wurtzite GaN (P63mc), vacancy of N, charge +2, spin 1/2, about C3v symmetry, nucleus: Ga with 4 N at 1.94 to 1.95 Å, 3.25 Å from the atom with the most spin / HSE06 (remark: this charge is never the stable one) / nuclear quadrupole coupling constant (NQCC) of gallium-69: -4.86 MHz / quadrupole asymmetry parameter: 0.00 / integrated spin magnetization in the atom's Voronoi volume: 0.003 electrons / s-orbital spin population in the atom's PAW sphere: 0.001 electrons / PAW-sphere p spin population of the atom: -0.001 electrons
β-Ga2O3, nitrogen-for-oxygen substitution, charge +2, spin 1/2, on the O site with 3 Ga at a mean 1.91 Å, about C1 symmetry, nucleus: Ga with 3 O at 1.81 to 1.84 Å and 1 N at 1.95 Å, 1.95 Å from the atom with the most spin / r²SCAN on HSE06 geometries / nuclear quadrupole coupling constant (NQCC) of gallium-69: 18.8 MHz / integrated spin magnetization in the atom's Voronoi volume: -0.002 electrons